Within r2SCAN+rVV10, amorphous zinc germanium tungsten oxide (Ge/(Zn+Ge+W) = 0.26, W/(Zn+Ge+W) = 0.2) (remark: a learned potential made the glass) is found to have a mass per unit volume of 5.531 g cm⁻³, a Young's modulus E of 60.1 GPa, an average cation CN of 4.46, an average bond length of 1.897 Å and an energy of formation ΔE_f of -1.83 eV atom⁻¹. amorphous tantalum aluminum silicon oxide (Al/(Ta+Al+Si) = 0.34, Si/(Ta+Al+Si) = 0.08) was studied in r2SCAN+rVV10 (remark: a learned potential made the glass), where its mass per unit volume equals 5.858 g cm⁻³, its Young's modulus E equals 89.6 GPa, its average cation CN equals 4.96, its average bond length equals 1.875 Å and its energy of formation ΔE_f equals -3.06 eV atom⁻¹. Within r2SCAN meta-GGA, Fe-B-Co glass (11 at.% B and 5 at.% Co, balance Fe) (remark: a learned potential made the glass) is found to have a mass per unit volume of 7.540 g cm⁻³, a mean coordination number (MCN) of 12.4, an average bond length of 2.524 Å and an energy of formation ΔE_f of 0.0776 eV atom⁻¹. amorphous Si59Y30Al11 oxynitride with 34% N was studied in r2SCAN+rVV10 (remark: a learned potential made the glass), where its mass per unit volume equals 3.636 g cm⁻³, its Young's modulus E equals 123 GPa, its average cation CN equals 4.75, its average bond length equals 1.971 Å and its energy of formation ΔE_f equals -2.57 eV atom⁻¹. Co-B glass (31 at.% B, balance Co) was studied in r2SCAN meta-GGA (remark: a learned potential made the glass), where its mass per unit volume equals 8.045 g cm⁻³, its mean coordination number (MCN) equals 11.9, its average bond length equals 2.345 Å and its energy of formation ΔE_f equals -0.0132 eV atom⁻¹. amorphous Te-Se-As (26 at.% Se and 15 at.% As, balance Te) was studied in r2SCAN+rVV10 (remark: a learned potential made the glass), where its mass per unit volume equals 5.273 g cm⁻³, its Young's modulus E equals 17.9 GPa, its mean coordination number (MCN) equals 2.29, its average bond length equals 2.658 Å and its energy of formation ΔE_f equals 0.0794 eV atom⁻¹. amorphous Ti83Bi17 oxide was studied in r2SCAN+rVV10 (remark: a learned potential made the glass), where its mass per unit volume equals 5.034 g cm⁻³, its Young's modulus E equals 105 GPa, its average cation CN equals 5.78, its average bond length equals 2.022 Å and its energy of formation ΔE_f equals -3.02 eV atom⁻¹. amorphous S-Sb-Se-Ge (23 at.% Sb, 20 at.% Se and 7 at.% Ge, balance S) was studied in r2SCAN+rVV10 (remark: a learned potential made the glass), where its mass per unit volume equals 3.813 g cm⁻³, its Young's modulus E equals 17.4 GPa, its mean coordination number (MCN) equals 2.42, its average bond length equals 2.414 Å and its energy of formation ΔE_f equals -0.143 eV atom⁻¹. Within r2SCAN+rVV10, amorphous tantalum bismuth barium oxide (Bi/(Ta+Bi+Ba) = 0.3, Ba/(Ta+Bi+Ba) = 0.2) (remark: a learned potential made the glass) is found to have a mass per unit volume of 7.572 g cm⁻³, a Young's modulus E of 56.9 GPa, an average cation CN of 6.04, an average bond length of 2.280 Å and an energy of formation ΔE_f of -2.70 eV atom⁻¹. Within r2SCAN meta-GGA, amorphous Co71B22Zr7 (remark: a learned potential made the glass) is found to have a mass per unit volume of 8.093 g cm⁻³, a mean coordination number (MCN) of 12.0, an average bond length of 2.444 Å and an energy of formation ΔE_f of -0.0569 eV atom⁻¹. Within a learned potential, amorphous Al40.5Y36Si12.5La11 oxide is found to have a density (d) of 4.216 g cm⁻³, a total atomic number density of 75.03 atoms/nm³ and an average cation coordination of 5.412. Zr-Mg-Zn glass (23 at.% Mg and 12 at.% Zn, balance Zr) was studied in r2SCAN meta-GGA (remark: a learned potential made the glass), where its mass per unit volume equals 5.545 g cm⁻³, its mean coordination number (MCN) equals 12.2, its average bond length equals 3.128 Å and its energy of formation ΔE_f equals 0.0685 eV atom⁻¹.